Calculated properties

Q: What does OFR2 give for SrCaGe [F-43m]?
A: The enthalpy of formation is -0.61 eV per atom.

Task: estimate the LAK result for CsTlIn2I4 [P2/m] (remark: doubtful: it includes the strain energy of another functional's geometry).
Answer: enthalpy of formation -1.11 eV per atom

Q: What does SevenNet-0 (machine-learned potential) give for monoclinic Si3CO8 [C2]?
A: The enthalpy of formation is -2.30 eV per atom.

Task: estimate the HSE06 result for tetragonal ordered GaP0.2As0.8 [I-4].
Answer: enthalpy of formation -0.47 eV per atom

Task: estimate the r2SCAN result for tetragonal RhCu2Al [I4/mmm].
Answer: enthalpy of formation -0.35 eV per atom

Q: What does r2SCAN give for Li2ZnGeS2Se2 [C2]?
A: The enthalpy of formation is -0.96 eV per atom.

Task: estimate the HSE06 result for rhombohedral Na3ZnF6 [R3].
Answer: enthalpy of formation -2.33 eV per atom

Task: estimate the PBEsol result for Mn2Co4In5Ga [I4/mmm].
Answer: enthalpy of formation 0.10 eV per atom

Q: What does TM give for orthorhombic BaTl2Se4 [Cccm]?
A: The enthalpy of formation is -0.79 eV per atom.

Task: estimate the PBEsol result for tetragonal Ni3Cu [P4/mmm].
Answer: enthalpy of formation 0.02 eV per atom

Task: estimate the HSE06 result for tetragonal Sc3Pd2Au [P4/mmm].
Answer: enthalpy of formation -0.98 eV per atom

Task: estimate the mBEEF result for orthorhombic ReNi2 [Cmcm].
Answer: enthalpy of formation -0.01 eV per atom

Q: What does r2SCAN give for InAlZnO4 [R3m]?
A: The enthalpy of formation is -2.33 eV per atom.

Q: What does r2SCAN+D4 give for triclinic RbAuSe2O8 [P-1] (remark: doubtful: it includes the strain energy of another functional's geometry)?
A: The enthalpy of formation is -0.80 eV per atom.

Q: What does r2SCAN give for monoclinic CaPb2SnTe4 [P2/m]?
A: The enthalpy of formation is -0.79 eV per atom.

Q: What does rev-vdW-DF2 give for orthorhombic Sr2SnBi2 [Cmc21] (remark: doubtful: it includes the strain energy of another functional's geometry)?
A: The enthalpy of formation is -0.63 eV per atom.

Q: What does AM05 give for orthorhombic SrCaAu2Zn [Imm2]?
A: The enthalpy of formation is -0.56 eV per atom.

Q: What does vdW-DF-C09 give for Rb2LiInBr2Cl4 [P-1]?
A: The enthalpy of formation is -2.02 eV per atom.

Task: estimate the PBEsol result for Ba4AsBiO [I4mm].
Answer: enthalpy of formation -1.54 eV per atom

Q: What does r2SCAN give for rhombohedral CsRbK2ZnP2 [R3m]?
A: The enthalpy of formation is -0.51 eV per atom.

Q: What does WC give for Sr4PbS5 [I4/mmm]?
A: The enthalpy of formation is -2.02 eV per atom.

Q: What does LDA give for RbNaAuSb [Ama2]?
A: The enthalpy of formation is -0.43 eV per atom.

Task: estimate the PET-MAD-S 1.6 (machine-learned potential) result for monoclinic PdPt5 [C2/m].
Answer: enthalpy of formation -0.02 eV per atom

Task: estimate the TPSS result for tetragonal NaBTiO4 [I-4] (remark: doubtful: it includes the strain energy of another functional's geometry).
Answer: enthalpy of formation -2.57 eV per atom